Calculated properties

When cubic ZnRu2V in Fm-3m (under 10 GPa) is calculated with HISS (remark: without LO-TO splitting), the highest zone-center phonon frequency is 267 cm⁻¹.
We ran GGA-PBEsol on orthorhombic AgCo2Zr2 in Immm (under biaxial strain of +1.5% in the (001) plane) (remark: without LO-TO splitting) and found that its highest zone-center phonon frequency is 275 cm⁻¹.
When ilmenite-type MnMgO3 is calculated with SevenNet-l3i5 (machine-learned potential) (remark: not the ground state; without LO-TO splitting), the highest zone-center phonon frequency is 629 cm⁻¹.
We ran DFT-LDA on monoclinic TiCs2F4Cl2 in C2/m (under 3 GPa) (remark: without LO-TO splitting) and found that its highest zone-center phonon frequency is 604 cm⁻¹.
We ran GGA-PBEsol on monoclinic AgKO2 in C2/c (under biaxial strain of +1.5% in the (001) plane) (remark: without LO-TO splitting) and found that its highest zone-center phonon frequency is 590 cm⁻¹.
We ran r2SCAN meta-GGA on hexagonal CdBaOPo in P6_3mc (under biaxial strain of +1.5% in the (10-10) plane) (remark: without LO-TO splitting) and found that its highest zone-center phonon frequency is 486 cm⁻¹.
When orthorhombic PbGe7 in Pmm2 is calculated with GGA-PBEsol (remark: without LO-TO splitting), the highest zone-center phonon frequency is 274 cm⁻¹.
When orthorhombic Li4Cs2AsSb in Pmm2 is calculated with GGA-PBEsol (remark: without LO-TO splitting), the highest zone-center phonon frequency is 432 cm⁻¹.
We ran GGA-PBEsol on Cd5S4Te in I-4m2 (remark: without LO-TO splitting) and found that its highest zone-center phonon frequency is 274 cm⁻¹.
When GaAl4BAs6 in Cm (on the lattice of GaAl4BP6) is calculated with r2SCAN meta-GGA (remark: without LO-TO splitting), the highest zone-center phonon frequency is 661 cm⁻¹.
We ran MACE-MPA-0+D3(BJ) (machine-learned potential) on thortveitite-type Sc2Ge2O7 (under biaxial strain of -0.75% in the (100) plane) (remark: without LO-TO splitting) and found that its highest zone-center phonon frequency is 948 cm⁻¹.
We ran GGA-PBEsol on hexagonal MoZrHfN3 in P-6m2 (remark: without LO-TO splitting) and found that its highest zone-center phonon frequency is 604 cm⁻¹.
When trigonal Sn3Pb3S4Se2 in P3m1 (uniaxial strain ε = +1% along [0001]) is calculated with N12 (remark: doubtful: the differences between the cells may be largely numerical noise or rounding; without LO-TO splitting), the highest zone-center phonon frequency is 230 cm⁻¹.
We ran HSE06 hybrid DFT on Cs2TlCl3 in Immm (-1.5% biaxial strain in the (001) plane) (remark: without LO-TO splitting) and found that its highest zone-center phonon frequency is 127 cm⁻¹.
We ran GGA-PBEsol on Ge4S2SeTe in Cm (at 1 GPa) (remark: without LO-TO splitting) and found that its highest zone-center phonon frequency is 258 cm⁻¹.
We ran PBEsol+D3 on orthorhombic Cu2LiKBr4 in I222 (remark: without LO-TO splitting) and found that its highest zone-center phonon frequency is 355 cm⁻¹.
When Ca4La4IrRu in I4/mmm (-1% biaxial strain in the (001) plane) is calculated with GGA-PBEsol (remark: without LO-TO splitting), the highest zone-center phonon frequency is 216 cm⁻¹.
When BaCaCu in I4mm is calculated with PET-OMAD-S (machine-learned potential) (remark: without LO-TO splitting), the highest zone-center phonon frequency is 155 cm⁻¹.
We ran r2SCAN meta-GGA on tetragonal In3Ru in P4_2/mnm (remark: without LO-TO splitting) and found that its highest zone-center phonon frequency is 246 cm⁻¹.
When Mg3HgO4 in P4/mmm is calculated with SevenNet-l3i5 (machine-learned potential) (remark: without LO-TO splitting), the highest zone-center phonon frequency is 545 cm⁻¹.
We ran GGA-PBEsol on Cu3Au-type Pt3Mn (remark: without LO-TO splitting) and found that its highest zone-center phonon frequency is 210 cm⁻¹.
When rhombohedral Bi2Sc3 in R-3m is calculated with r2SCAN meta-GGA (remark: without LO-TO splitting), the highest zone-center phonon frequency is 258 cm⁻¹.
We ran HSE06 hybrid DFT on hexagonal SnAlY in P-6m2 (lattice parameters set to LaAlSn values) (remark: without LO-TO splitting) and found that its highest zone-center phonon frequency is 309 cm⁻¹.
When monoclinic GaIn3AsPSb2 in Cm is calculated with PET-OMAD-S (machine-learned potential) (remark: without LO-TO splitting), the highest zone-center phonon frequency is 326 cm⁻¹.